{"compound": "monoclinic LaCO", "space_group": "C2/m", "system": "(010)-oriented surface, 7.9-Å-thick slab", "method": "DFT-PBEsol", "surface energy γ [J m⁻²]": 0.86}
{"compound": "Rb2TiBr4I2", "space_group": "C2/m", "system": "(001) surface, 12.4 Å film", "method": "SCAN+rVV10", "calculated electronic band gap [eV]": 1.55}
{"compound": "AsTe2", "system": "(0001) slab, approximately 11 Å thick, with S on the outermost Te sites", "method": "DFT (r2SCAN)", "WF [eV]": 5.69}
{"compound": "tetragonal ordered BeSe0.5Te0.5", "space_group": "I-42d", "method": "hybrid DFT (HSE06)", "calculated widest gap in the density of states around EF [eV]": 2.929, "calculated energy separation between the highest filled and lowest empty states [eV]": 2.929}
{"compound": "monoclinic Cd2HgSeTe2", "space_group": "Cm", "system": "(010)-oriented surface, 6.8-Å-thick slab", "method": "hybrid DFT (HSE06)", "calculated electronic band gap [eV]": 1.94}
{"compound": "cubic CsInBr3", "space_group": "Fm-3m", "system": "(110)-oriented surface, 16.1-Å-thick slab", "method": "r2SCAN+rVV10", "surface energy γ [J m⁻²]": 0.18}
{"compound": "Ba2Se3", "space_group": "P-1", "system": "(001) surface, 19.5 Å film", "method": "DFT (LDA)", "remark": "doubtful: it includes the strain energy of another functional's geometry", "surface energy γ [J m⁻²]": 0.36}
{"compound": "Ca2VO4", "space_group": "Pbam", "system": "(010) surface, 4.6 Å film", "method": "HSEsol", "calculated electronic band gap [eV]": 3.14}